Task: estimate the r²SCAN+rVV10 result for a free-standing (001) film of 6 cation layers cut from anatase (I41/amd) TiO2 (2×2 cell, with 3 H2O taken up on each face per 57 Å² cell) (remark: not checked against measurements; these methods wrongly put other TiO2 phases below rutile).
Answer: relative energy (bulk P42/mnm rutile plus free H2O at 0 K taken as zero) 65.0 meV per cation and bulk transformation energy from rutile (P42/mnm) to the polymorph from which the slab was cut -4.3 meV per cation

Task: estimate the rev-vdW-DF2 result for the step Rh(CH2CHCH2)3* + O* → Rh(CH2CHCH2)2(CH2CHCH)* + OH* on Rh(111) with a preadsorbed O coverage of 5.1 nm⁻² (supercell area of 1.57 nm²) (remark: this method missed its lab check on clean surfaces' barriers).
Answer: barrier height from the separately adsorbed reactants 0.69 eV

Task: estimate the r2SCAN result for an In atom (bonded to 6 O; 3.31 Å from the defect) at an O vacancy holding one H (charge +1; as H on metal; the missing O was bonded to 3 In; nearest metals In at 1.9 Å, In at 2.2 Å, In at 2.8 Å, In at 3.3 Å and In at 3.6 Å) in amorphous InGaZnO_x (In/Ga/Zn molar ratio 10/1/1) (remark: such values missed their lab check, which had only other elements; a learned potential made the glass).
Answer: C_Q (e²qQ/h) of ¹¹⁵In 180 MHz and asymmetry parameter η of the electric field gradient tensor 0.61

Q: What does LAK with a full core hole on r²SCAN geometries give for an O atom (neighbours Ga at 1.81 Å (which has 4 O), Zn at 1.93 Å (5 O), Zn at 2.00 Å (4 O)) in amorphous InGaZnO_x (In/Ga/Zn molar ratio 1/1/2) (pristine, quenched model 3, 1 eV broadening, energies calibrated against the measured ZnO peak) (remark: not checked against measurements; a learned potential made the glass)?
A: The O K-edge XAS peak cross-section (1st of 2 peaks) is 1.16 Mb and the absolute height of the 2nd of 2 peaks in the oxygen K-edge absorption spectrum is 0.59 Mb.

Task: estimate the PBEsol Born charges result for the cell's unreacted N-H bonds (11, held in place) around the step N-MoF5* + NH3 → N-MoF4(NH2)* + HF (earlier: MoF6 binds at N-H and loses F as HF; one surface proton had also moved) on β-Si3N4(0001) with 6.0 NH2/nm² and 6.0 NH/nm² (1.5 nm² surface cell) (remark: not checked against measurements; rough, from few k-points).
Answer: total IR intensity of their stretching modes before the reaction step (electric field normal to the surface) 124 km/mol

Task: estimate the rev-vdW-DF2 result for a single Ru atom adsorbed on Ru(0001) with 5.9 preadsorbed P atoms per nm² (supercell area of 1.02 nm²) (remark: the surface itself rearranges).
Answer: d_min(Ru–P), adsorbate Ru to surface P 2.25 Å and nearest-neighbor distance from adsorbate Ru to surface Ru 2.59 Å

Q: What does r²SCAN on HSE06 geometries give for the C_{O}–N_{O} center in β-Ga2O3 (C2/m) (charge 0, spin 1/2, on the O site with 3 Ga at a mean 1.87 Å and the O site with 3 Ga at a mean 1.87 Å, about Cs symmetry, nucleus: Ga with 5 O at 1.95 to 2.21 Å and 1 C at 2.01 Å, 2.01 Å from the atom with the most spin) (remark: this charge is never the stable one)?
A: The ⁶⁹Ga quadrupolar coupling constant C_Q is -42.2 MHz and the ∫(ρ↑ − ρ↓) dV over the atom's Voronoi cell is -0.005 electrons.

Task: estimate the PBE0-D3(BJ)//ωB97X-D3(BJ) result for the gas-phase dissociative electron attachment e⁻ + AlFI2 → AlI2⁻ + F (remark: not checked against measurements).
Answer: thermodynamic threshold energy at 0 K 3.63 eV

Task: estimate the PBEsol result for the Si vacancy on Mo/Si-terminated A15 Mo3Si(211) (without reconstruction, thermodynamically most stable termination) (remark: not checked against measurements; this ideal face wouldn't be stable in equilibrium).
Answer: E_f,eff (300 °C, stoichiometric bulk reference) 2.35 eV

Q: What does r²SCAN-D4/SMD//B3LYP-D4 give for the aqueous cleavage of the Ti-N bond of Ti(NH2)3-NHTi(NH2)3 (a cluster model of a nitrogen-rich nitride of Ti) by H2O2 (keeping its O-O bond) (3 additional explicit water molecules, 1 M etchant, alternative to the lowest pathway found, incoming group binds to the metal first) (remark: this method missed its lab check; the metal has fewer neighbors than in many solids, so may react far more easily than its film; the metal may hold too few waters; ωB97M-V's barriers on metals are below measured ones; forms with a further bridge, which can be much lower, were left out)?
A: The ΔG‡ at 25 °C (maximum rise in G from the reactants or any prior minimum) is 52.5 kJ/mol.

Q: What does transition-state theory on HSE06-D3(BJ)//r²SCAN+rVV10 give for H2 adsorbed on methylated amorphous SiO2 (a model of SiOCH), with 2.8 Si-CH3 and 1.4 OH per nm², carrying the product of O-H* + Mo(NtBu)2(NMe2)2 → O-Mo(NtBu)2(NMe2)* + HNMe2 (1.45 nm² cell, gas at 10 Pa) (remark: not checked against measurements; one patch of a glass that a learned potential made; the reference surface relaxed to a lower form; the slab may have a lower form)?
A: The log10 of the equilibrium site occupancy (fraction of sites) by the intact molecule at 250 °C, neglecting reactions is -7.9.

Q: What does rev-vdW-DF2//r²SCAN+rVV10 give for the reaction CH3* → CH3(g) (desorption of a radical) at a surface Ga atom on H-terminated GaN(0001) apart from the reaction site (three out of four top-layer atoms carry H, as does an Ga next to the site, 1.05 nm² simulation cell) (remark: not checked against measurements)?
A: The desorption energy is 3.34 eV.